{"formula": "AgSb3S6", "sg": "C2/m", "xc": "r²SCAN", "softest optical mode frequency at q = 0 (negative if unstable) [cm⁻¹]": 40.65}
{"formula": "ordered Mg0.5Zn0.5S0.5Se0.5", "sg": "R3m", "case": "biaxially strained by -1.5% in the (10-10) plane", "xc": "r²SCAN", "softest optical mode frequency at q = 0 (negative if unstable) [cm⁻¹]": 39.98, "average high-frequency dielectric constant": 4.926, "direction-averaged n(0)": 2.220}
{"formula": "HgPtCl6", "sg": "C2/m", "case": "-1.5% uniaxial strain along [001]", "xc": "HSE06+D3", "softest optical mode frequency at q = 0 (negative if unstable) [cm⁻¹]": 37.34}
{"formula": "ordered Mg0.25Hg0.25Zn0.5Se", "sg": "P-4m2", "xc": "GGA-PBEsol", "softest optical mode frequency at q = 0 (negative if unstable) [cm⁻¹]": 28.80}
{"formula": "Cs2MgGeCl6", "sg": "Fm-3m", "xc": "vdW-DF3-opt2", "softest optical mode frequency at q = 0 (negative if unstable) [cm⁻¹]": 48.61}
{"formula": "Ge2BiSbSe5", "sg": "Cm", "case": "-0.5% strain applied along the [100] axis", "xc": "SevenNet-0 (machine-learned potential)", "softest optical mode frequency at q = 0 (negative if unstable) [cm⁻¹]": -77.58}
{"formula": "HfO2", "sg": "P42/nmc", "case": "7.5 GPa", "xc": "r²SCAN", "softest optical mode frequency at q = 0 (negative if unstable) [cm⁻¹]": 114.9}
{"formula": "TaRuAs", "sg": "F-43m", "xc": "GGA-PBEsol", "softest optical mode frequency at q = 0 (negative if unstable) [cm⁻¹]": 180.7, "birefringence n_∥ − n_⊥ relative to the optic axis": 0.000}
{"formula": "L21 MnCo2Al", "case": "biaxially strained by +0.8% in the (001) plane", "xc": "HSE", "remark": "doubtful", "softest optical mode frequency at q = 0 (negative if unstable) [cm⁻¹]": 176.6}
{"formula": "ordered LaSn0.25Ge0.75", "sg": "Cm", "case": "biaxially strained by -2% in the (010) plane", "xc": "GGA-PBEsol", "softest optical mode frequency at q = 0 (negative if unstable) [cm⁻¹]": 62.26}
{"formula": "WAlO4", "sg": "Cmmm", "case": "+2% biaxial strain in (001), no Poisson relaxation", "xc": "PET-OMAD-S (machine-learned potential)", "softest optical mode frequency at q = 0 (negative if unstable) [cm⁻¹]": 162.7}
{"formula": "MgZrAuZn", "sg": "F-43m", "xc": "r²SCAN", "softest optical mode frequency at q = 0 (negative if unstable) [cm⁻¹]": 99.18}